First-principles data

wurtzite zinc oxide, Au-for-Zn substitution (AuZn) / DD-RSH-CAM (remark: further charges may be stable) / zero-phonon line for hole capture in charge state -1: 2.51 eV / reorganization energy for hole capture by the q = -1 defect: 0.80 eV / average phonon energy ⟨ħω⟩ for hole trapping at a defect of charge -1: 49 meV / classical energy barrier for hole capture by multiphonon emission at charge -1: 0.92 eV / PL peak position for radiative hole capture by the -1 charge state: 1.71 eV / full width at half maximum of the emission band at 300 K for hole capture at charge -1: 0.54 eV
La2O2Se in P-3m1, Se on O's site, in the growth that favours it most / r2SCAN with HSE06 band edges / formation energy ΔEf with the Fermi level at the center of the bandgap: 1.86 eV
perovskite strontium hafnium sulfide, neutral vacant S site (VS), 8d site (0.2, 0.55, 0.69), S-rich conditions / r²SCAN / unrelaxed defect formation energy: 4.86 eV / total moment difference (final − initial): 0.0 Bohr magnetons
delafossite AgAlO2 in R-3m, Ti on Al's site / r2SCAN with HSE06 band edges (remark: further charges may be stable) / (+/0) CTL above the VBM: 2.13 eV / donor ionization energy (+/0): 0.67 eV
CdGaSbS in R3m, (01-18) surface, ending in GaSb over CdS, from the bulk band edges / r2SCAN+rVV10 / CBM depth below vacuum: 4.31 eV
(110)-oriented MgIn3 surface in Pm-3m, terminated by a half layer of MgIn over 2 In / r²SCAN / displacement of surface magnesium atoms away from the middle of the slab: -0.48 Å / displacement of surface indium atoms away from the middle of the slab: -0.18 Å
jeppeite (potassium hexatitanate) in C2/m, (100) slab, terminated by a half layer of O over K / r²SCAN / surface energy per unit area: 0.71 J/m²
(11-20)-oriented Fe3Al13 surface in R3c, terminated by a half layer of Al over 2 Al / r²SCAN / surface energy per unit area: 1.54 J/m²